Calculated properties

- As1 O1 Ti1 Y1 [P4/nmm]: r²SCAN unscreened plasma energy of free electrons 3.25 eV, least unscreened plasma energy over polarisations 0.40 eV, lowest plasmon 1.27 eV, interband onset 0.32 eV, width of clear window above plasmon 0.05 eV, sunlight absorbed by an opaque piece 65 %
- Bi1 Pt1 Te1 [Pmn2$_1$]: r2SCAN+rVV10 unscreened plasma energy of free electrons 4.51 eV, least unscreened plasma energy over polarisations 4.23 eV, lowest plasmon 16.37 eV, sunlight absorbed by an opaque piece 45 %, daylight through a 10 nm film 21 %, width of hyperbolic range 0.00 eV
- Al1 Sc1 Zn1 [P6$_3$/mmc]: r²SCAN unscreened plasma energy of free electrons 5.15 eV, least unscreened plasma energy over polarisations 4.81 eV, lowest plasmon 14.50 eV, plasmonic quality −ε1/ε2 at 633 nm 0.07, sunlight absorbed by an opaque piece 45 %, daylight through a 10 nm film 35 %
- Ca7 N2 Si3 [P2/m]: r²SCAN unscreened plasma energy of free electrons 2.07 eV, least unscreened plasma energy over polarisations 0.74 eV, lowest plasmon 7.71 eV, sunlight absorbed by an opaque piece 67 %, daylight through a 10 nm film 44 %, width of hyperbolic range 0.24 eV
- Ca8AgGa2 [C2/m]: r²SCAN unscreened plasma energy of free electrons 1.84 eV, least unscreened plasma energy over polarisations 1.52 eV, lowest plasmon 10.24 eV, plasmonic quality −ε1/ε2 at 633 nm 0.46, sunlight absorbed by an opaque piece 41 %, daylight through a 10 nm film 37 %
- Ni1 P1 Ta4 [P4/mcc]: r²SCAN unscreened plasma energy of free electrons 3.18 eV, least unscreened plasma energy over polarisations 2.64 eV, lowest plasmon 21.09 eV, sunlight absorbed by an opaque piece 41 %, daylight through a 10 nm film 16 %, width of hyperbolic range 0.00 eV
- In5 La3 Ni1 [P$\bar{6}$2m]: r²SCAN unscreened plasma energy of free electrons 2.12 eV, least unscreened plasma energy over polarisations 1.95 eV, lowest plasmon 11.89 eV, sunlight absorbed by an opaque piece 44 %, daylight through a 10 nm film 21 %, width of hyperbolic range 0.00 eV
- Y6C2O [C2/m]: r2SCAN+rVV10 unscreened plasma energy of free electrons 2.54 eV, least unscreened plasma energy over polarisations 1.40 eV, lowest plasmon 12.83 eV, sunlight absorbed by an opaque piece 56 %, daylight through a 10 nm film 50 %, width of hyperbolic range 0.00 eV
- ScRh2In [P4/mmm]: r²SCAN unscreened plasma energy of free electrons 2.53 eV, least unscreened plasma energy over polarisations 2.29 eV, lowest plasmon 12.42 eV, interband onset 0.41 eV, sunlight absorbed by an opaque piece 44 %, daylight through a 10 nm film 22 %
- Sr2Pd6ZnAs [C2/m]: r²SCAN unscreened plasma energy of free electrons 2.68 eV, least unscreened plasma energy over polarisations 1.88 eV, lowest plasmon 9.53 eV, sunlight absorbed by an opaque piece 47 %, daylight through a 10 nm film 26 %, width of hyperbolic range 0.00 eV
- Fe1 Ga2 Sc6 [P$\bar{6}$2m]: r²SCAN unscreened plasma energy of free electrons 2.50 eV, least unscreened plasma energy over polarisations 1.36 eV, lowest plasmon 13.97 eV, sunlight absorbed by an opaque piece 47 %, daylight through a 10 nm film 36 %, width of hyperbolic range 0.00 eV
- Ag1 Pt2 Sc2 [P4/mbm]: r²SCAN unscreened plasma energy of free electrons 4.52 eV, least unscreened plasma energy over polarisations 4.05 eV, lowest plasmon 9.88 eV, plasmonic quality −ε1/ε2 at 633 nm 0.68, sunlight absorbed by an opaque piece 38 %, daylight through a 10 nm film 38 %